Calculated properties

wurtzite Al0.75Sc0.25N with Mg on 8.33% of the cation sites and Zr on 8.33% of the cation sites, stress-free, one quasi-random Al28Sc12Zr4Mg4N48 cell, single domain by PBEsol (remark: not checked against measurements) -> stiffness matrix element C11 278 GPa, stiffness matrix element C12 145 GPa, stiffness matrix element C13 131 GPa, stiffness matrix element C33 161 GPa, stiffness matrix element C44 94 GPa
polar Pca2₁ phase of ZrO2 with 6.25 cat.% Ti, (001) layer strained biaxially by -3%, random alloy modelled by a single Zr30Ti2O64 SQS, no domain walls, long axis as 1 and polarization direction as 3, fluorite taken as the nonpolar reference by LDA (remark: not checked against measurements) -> stiffness matrix element C11 484 GPa, stiffness matrix element C22 390 GPa, stiffness matrix element C33 421 GPa, stiffness matrix element C23 164 GPa, stiffness matrix element C13 159 GPa, stiffness matrix element C12 233 GPa
wurtzite ZnO with Li on 16.7% of the cation sites and B on 16.7% of the cation sites, stress-free, one quasi-random Zn32Li8B8O48 cell, single domain by PBEsol (remark: not checked against measurements) -> stiffness matrix element C11 153 GPa, stiffness matrix element C12 77 GPa, stiffness matrix element C13 69 GPa, stiffness matrix element C33 148 GPa, stiffness matrix element C44 35 GPa
wurtzite Al0.75Sc0.25N with La on 12.5% of the cation sites, stress-free, one quasi-random Al30Sc12La6N48 cell, single domain by LDA (remark: not checked against measurements) -> stiffness matrix element C11 237 GPa, stiffness matrix element C12 138 GPa, stiffness matrix element C13 121 GPa, stiffness matrix element C33 206 GPa, stiffness matrix element C44 73 GPa
polar orthorhombic (Pca21) Hf0.5Zr0.5O2 with Sc on 6.25% of the cation sites and F on 3.12% of the anion sites, stress-free, one quasi-random Hf15Zr15Sc2O62F2 cell, single domain, axis 1 the long one and 3 along the polarization as counted from fluorite by LDA (remark: not checked against measurements) -> stiffness matrix element C11 409 GPa, stiffness matrix element C22 398 GPa, stiffness matrix element C33 386 GPa, stiffness matrix element C23 136 GPa, stiffness matrix element C13 129 GPa, stiffness matrix element C12 165 GPa
wurtzite AlN with B on 4.17% of the cation sites, (0001) film at -2% biaxial strain, one quasi-random Al46B2N48 cell, single domain by r²SCAN (remark: not checked against measurements) -> stiffness matrix element C11 456 GPa, stiffness matrix element C12 171 GPa, stiffness matrix element C13 111 GPa, stiffness matrix element C33 448 GPa, stiffness matrix element C44 118 GPa
GaN (wurtzite), Mg content 8.33% and Zr content 8.33% of cation sites, fully relaxed, single Ga40Mg4Zr4N48 SQS, single domain by LDA (remark: not checked against measurements) -> stiffness matrix element C11 321 GPa, stiffness matrix element C12 138 GPa, stiffness matrix element C13 110 GPa, stiffness matrix element C33 324 GPa, stiffness matrix element C44 83 GPa
polar orthorhombic (Pca21) ZrO2 with La on 6.25% of the cation sites and compensating vacancies on 1.56% of the O sites, (111) layer strained biaxially by -2%, random alloy modelled by a single Zr30La2O63 SQS, no domain walls, long axis as 1 and polarization direction as 3, fluorite taken as the nonpolar reference by PBEsol (remark: not checked against measurements) -> stiffness matrix element C11 364 GPa, stiffness matrix element C22 360 GPa, stiffness matrix element C33 363 GPa, stiffness matrix element C23 131 GPa, stiffness matrix element C13 130 GPa, stiffness matrix element C12 156 GPa
GaN (wurtzite), Ca content 16.7% and Si content 16.7% of cation sites, (0001) film, -2% biaxial strain, one Ga32Ca8Si8N48 SQS, single-domain by r2SCAN+rVV10 (remark: not checked against measurements) -> stiffness matrix element C11 306 GPa, stiffness matrix element C12 145 GPa, stiffness matrix element C13 106 GPa, stiffness matrix element C33 317 GPa, stiffness matrix element C44 69 GPa
polar Pca2₁ phase of Hf0.5Zr0.5O2 with 6.25 cat.% Sn, (001) layer strained biaxially by -2%, random alloy modelled by a single Hf15Zr15Sn2O64 SQS, no domain walls, long axis as 1 and polarization direction as 3, fluorite taken as the nonpolar reference by r²SCAN (remark: not checked against measurements) -> stiffness matrix element C11 434 GPa, stiffness matrix element C22 408 GPa, stiffness matrix element C33 419 GPa, stiffness matrix element C23 148 GPa, stiffness matrix element C13 127 GPa, stiffness matrix element C12 188 GPa
wurtzite AlN with La on 16.7% of the cation sites, with the dopants confined to every second basal plane, stress-free, Al40La8N48 cell, single domain by HSE06 (remark: not checked against measurements) -> stiffness matrix element C11 281 GPa, stiffness matrix element C12 119 GPa, stiffness matrix element C13 102 GPa, stiffness matrix element C33 316 GPa, stiffness matrix element C44 66 GPa
polar orthorhombic (Pca21) Hf0.5Zr0.5O2 with Y on 12.5% of the cation sites and compensating vacancies on 3.12% of the O sites, (111) layer strained biaxially by +2%, random alloy modelled by a single Hf14Zr14Y4O62 SQS, no domain walls, long axis as 1 and polarization direction as 3, fluorite taken as the nonpolar reference by r2SCAN+rVV10 (remark: not checked against measurements; the polar phase is strongly distorted) -> stiffness matrix element C11 291 GPa, stiffness matrix element C22 371 GPa, stiffness matrix element C33 375 GPa, stiffness matrix element C23 121 GPa, stiffness matrix element C13 89 GPa, stiffness matrix element C12 113 GPa
In-doped wurtzite Zn0.67Mg0.33O with In on 8.33% of cation sites and charge-compensating vacancies on 4.17% of cation sites, fully relaxed, single Zn26Mg16In4O48 SQS, single domain by r2SCAN+rVV10 (remark: not checked against measurements) -> stiffness matrix element C11 191 GPa, stiffness matrix element C12 124 GPa, stiffness matrix element C13 101 GPa, stiffness matrix element C33 98 GPa, stiffness matrix element C44 47 GPa
Mg-substituted wurtzite ZnO (25% cation-site substitution), fully relaxed, single Zn36Mg12O48 SQS, single domain by LDA (remark: not checked against measurements) -> stiffness matrix element C11 215 GPa, stiffness matrix element C12 131 GPa, stiffness matrix element C13 117 GPa, stiffness matrix element C33 215 GPa, stiffness matrix element C44 41 GPa
AlN (wurtzite), B content 16.7% and Y content 16.7% of cation sites, fully relaxed, single Al32B8Y8N48 SQS, single domain by r2SCAN+rVV10 (remark: not checked against measurements) -> stiffness matrix element C11 257 GPa, stiffness matrix element C12 114 GPa, stiffness matrix element C13 113 GPa, stiffness matrix element C33 287 GPa, stiffness matrix element C44 97 GPa
polar orthorhombic (Pca21) Hf0.5Zr0.5O2 with Y on 6.25% of the cation sites and compensating vacancies on 1.56% of the O sites, (001) layer strained biaxially by +2%, random alloy modelled by a single Hf15Zr15Y2O63 SQS, no domain walls, long axis as 1 and polarization direction as 3, fluorite taken as the nonpolar reference by r²SCAN (remark: not checked against measurements) -> stiffness matrix element C11 213 GPa, stiffness matrix element C22 352 GPa, stiffness matrix element C33 347 GPa, stiffness matrix element C23 106 GPa, stiffness matrix element C13 62 GPa, stiffness matrix element C12 63 GPa